Computed values

SiC (Cm), Sb_Si defect (site 3 of 4), substitution level 1/16 by r2SCAN meta-GGA → a-axis lattice constant 11.46 Å, b lattice parameter 3.112 Å, lattice parameter c 5.118 Å, ⟨d_NN⟩ (dopant site, 4-fold coordination) 2.180 Å, ΔV_atom/V_atom 2.628 %
HfPtSi (Pnma), (110) surface, 5.0 Å film by MACE-MPA-0 (machine-learned potential) → surface energy 1.88 J m⁻²
Sn2GeSi (R3m), neutral Sn-on-Si antisite, 28-atom cell, from the pure elements by DFT (PBEsol) → E_form -0.14 eV
Ga2Al3As4Sb (Cm), Cd_Ga defect (site 1 of 2), substitution level 1/6 by DFT (PBE) → computed widest DOS gap near the Fermi level E_F 0.334 eV, computed occupied-unoccupied gap 0.000 eV
Al2Ga2PSb3 (Amm2) by DFT-LDA → enthalpy of mixing ΔH_mix from the Amm2 end members Ga4PSb3 and Al4PSb3 5.717 meV atom⁻¹
Cd3SeTe2 (Imm2) by DFT (PBEsol) (remark: doubtful: it includes the strain energy of another functional's geometry) → formation energy -0.42 eV/atom
LuNbO4 (P21) by DFT (PBE) → static k value 22.8 [lab value: LuNbO4 (C2/c): static permittivity = 17.4 (ceramic, microwave frequency (GHz))]
SiO2 (Pna21), (100) face, 5.1 Å thick film by DFT-LDA → ionization potential 8.70 eV [lab value: SiO2 (amorphous): ionisation energy = 9.4 eV]
ScInGa2O6 (P-3m1), (10-10) face, 8.6 Å thick film by DFT (PBE) → electron affinity (EA) 4.49 eV
GeSSe (P3m1), 2D sheet, 2 layers thick by PBE+D3(BJ) (remark: doubtful) → E_vac − E_F 5.99 eV
rhombohedral BN, neutral V_B defect, B-rich environment, 32 atoms per supercell by rev-vdW-DF2 → E_form 10.08 eV
Mg3ZnCd2Te6 (P31m) by DFT (PBEsol) → bulk elastic modulus 40 GPa
Si3C (R3m), (11-20) surface, 6.8 Å film by DFT (PBE) → average nearest-neighbor distance 1.988 Å, separation of the film's two opposite outermost atomic planes 6.521 Å, shortest interatomic distance 1.840 Å
Ge3Si2C (Imm2), (100) face, 9.1 Å thick film by DFT-LDA → E_vac − E_F 4.97 eV
As2Se3 (C2/m), 2D sheet, 1 ML by PBE+D3(BJ) → computed min. direct gap 0.919 eV [lab value: bulk As2Se3 (phase not stated): smallest direct gap = 2.0 eV (single crystal, 300 K, optical absorption)]
MgCdSeS (Cm) by DFT (PBEsol) → longitudinal sound velocity v_l (polycrystalline) 4.287 km s⁻¹, shear sound speed (polycrystalline) 1.969 km s⁻¹, elastic-constant Debye temperature T_D 225.0 K
In3Ga2AlN6 (Cm) by DFT (PBEsol) → formation energy -0.46 eV/atom
InSb, (110) film, about 11 Å thick by PBE0@PBE → ionization potential 5.13 eV
SnGe3Se3Te (Pm) by rVV10 → a-axis lattice constant 4.530 Å, b lattice parameter 4.119 Å, lattice parameter c 11.73 Å
GaScO3 (C2/m), (001) face, 11.7 Å thick film by r2SCAN meta-GGA (remark: doubtful: it includes the strain energy of another functional's geometry) → surface energy 1.70 J m⁻²
InGaO2, Cd substituting for In in a sheet, 25% Cd by PBEsol+D3(BJ) (remark: doubtful) → E_vac − E_F 4.23 eV
L12 ScIn3 (Pm-3m), (111) face, 7.7 Å thick film by DFT (PBE) (remark: doubtful) → density of states within about 0.2 eV of the Fermi energy 0.673 states/eV per atom
Nb3Co8Al (C2/m) by DFT (PBE) → Nb–neighbour distance averaged over the 12 closest atoms 2.614 Å
ZrTiN2 (C2/m), (100) face, 6.7 Å thick film by DFT (PBE) → E_vac − E_F 2.53 eV